First-principles data

Task: estimate the r²SCAN ΔSCF result for a Si-for-Ga substitution neighboring a Cu-for-Ga substitution in GaAs (charge -1, atom: Cu with 4 As at 2.35 to 2.37 Å, part of the defect) (remark: such values missed their lab check, which had only other elements; one k-point can split like atoms by about 0.3 eV).
Answer: Cu 2p binding energy minus that of copper substituting for gallium in charge state -2 0.29 eV, Cu 2p BE shift due to initial-state effects, relative to the Cu-on-Ga defect at q = -2 0.29 eV and final-state screening term in ΔE_B(Cu 2p) relative to Cu_Ga(q = -2) 0.00 eV

Q: What does HSE06 ΔSCF on r²SCAN geometries give for Sc on Hf's site next to interstitial Cu in monoclinic HfO2 (space group P21/c) (charge -2, atom: Cu with 4 O at 1.94 to 2.43 Å, 1 Sc at 2.55 Å and 4 Hf at 2.55 to 2.84 Å, part of the defect) (remark: such values missed their lab check, which had only other elements)?
A: The Cu 2p binding energy minus that of copper substituting for hafnium in charge state -3 is 2.05 eV.

Task: estimate the PBEsol ΔSCF on r²SCAN geometries result for an interstitial H atom neighboring a Zn-for-Cu substitution in cuprite (Cu₂O) (charge 0, atom: Cu with 2 O at 1.88 to 1.90 Å and 1 H at 1.94 Å, 1.9 Å from the defect) (remark: such values missed their lab check, which had only other elements).
Answer: Cu 2p BE shift vs. pristine crystal -0.33 eV